## α-quartz SiO2 in P3221, germanium–vacancy defect pair (Ge_Si–V_O), charge +1, spin 1/2, about C1 symmetry, nucleus: O with 1 Si at 1.61 Å and 1 Ge at 1.75 Å, 1.75 Å from the atom with the most spin, the 3rd highest in isotropic coupling's size of 3 such
PBEsol on HSE06 geometries results
remark: this charge is never the stable one
isotropic ¹⁷O hyperfine coupling a: -35.7 MHz
axial ¹⁷O hyperfine coupling b (A∥ = a + 2b): -22.3 MHz
quadrupole coupling eQVzz/h of ¹⁷O: -5.80 MHz
net spin on the atom (in its Voronoi cell): 0.131 electrons

## o-HfO2 in Pca21, hydrogen interstitial, charge 0, spin 1/2, about C1 symmetry, nucleus: O with 4 Hf at 2.11 to 2.27 Å, 2.62 Å from the atom with the most spin
hybrid DFT (HSE06) results
remark: this charge is never the stable one; the electron may be partly the host's own
isotropic ¹⁷O hyperfine coupling a: -23.1 MHz
axial ¹⁷O hyperfine coupling b (A∥ = a + 2b): -8.53 MHz
net spin on the atom (in its Voronoi cell): 0.072 electrons
net s spin on the atom (in its PAW sphere): 0.003 electrons
net p spin on the atom (in its PAW sphere): 0.035 electrons

## InGaZnO4 in P2/m, silicon–vacancy defect pair (Si_Ga–V_Zn), Ga and Zn ordered in rows, charge 0, spin 1/2, about C1 symmetry, nucleus: O with 3 In at 2.09 to 2.10 Å, 3.07 Å from the atom with the most spin
PBEsol on HSE06 geometries results
remark: this charge is never the stable one
isotropic ¹⁷O hyperfine coupling a: -10.6 MHz
axial ¹⁷O hyperfine coupling b (A∥ = a + 2b): -17.2 MHz
quadrupole coupling eQVzz/h of ¹⁷O: 2.08 MHz
net spin on the atom (in its Voronoi cell): 0.114 electrons

## α-Al2O3 in R-3c, interstitial Fe, charge +3, spin 1/2, about Ci symmetry, nucleus: O with 1 Fe at 1.88 Å and 4 Al at 1.91 to 2.16 Å, 1.88 Å from the atom with the most spin, mean of 2 alike
hybrid DFT (HSE06) results
isotropic ¹⁷O hyperfine coupling a: 0.25 MHz
axial ¹⁷O hyperfine coupling b (A∥ = a + 2b): -5.08 MHz
quadrupole coupling eQVzz/h of ¹⁷O: -2.92 MHz
field-gradient asymmetry η: 0.63
net spin on the atom (in its Voronoi cell): 0.010 electrons
net p spin on the atom (in its PAW sphere): 0.005 electrons